| formula | symmetry | case | theory | result | experimental value |
|---|---|---|---|---|---|
| FeWSn2 | P21 | ε_biax = +0.8% in the (010) plane | PBEsol | volume 18 Å³ per atom | - |
| NaCaIn3P4 | P-43m | - | HSEsol | theoretical energy gap 1.1 eV | - |
| ordered Ge0.5Si0.5C | R3m | - | SevenNet-0 (machine-learned potential) | formation energy from the elements 0.1 eV atom⁻¹ | - |
| Rb8SnGeS8 | F-43m | - | PBEsol | cell parameter a 13.24 Å; calculated density 3.235 g/cm^3; average nearest-neighbor distance ⟨d_NN⟩ 2.753 Å; d_min(Sn–first shell) 2.405 Å; first-shell Sn bond distance (max.) 2.405 Å | - |
| PTO | Amm2 | in the unit cell of BaTiO3 | GW (G0W0@PBE) | theoretical energy gap 3.8 eV | - |
| α-Ti3Au | Pm-3m | - | MACE-MPA-0 (machine-learned potential) | polycrystalline longitudinal elastic wave velocity v_l 4.405 km s⁻¹; speed of sound (shear waves, polycrystal) 1.533 km s⁻¹; Debye temperature from elastic wave velocities 202.5 K | - |
| T-phase bismuth ferrite | - | - | vdW-DF | net spin moment 0.0 μ_B/atom | BiFeO3 (perovskite): saturation moment per atom 0.01 μB (in a saturating field, 5 K, weak ferromagnetism of canted antiferromagnet, epitaxial film, SQUID magnetometry) |
| Al3P2As | Imm2 | +1.6% biaxial strain in the (001) plane | LDA | wavenumber of the lowest-lying optical phonon at the Brillouin zone centre (negative if imaginary) 110.5 cm-1; average high-frequency dielectric constant 8.761 | - |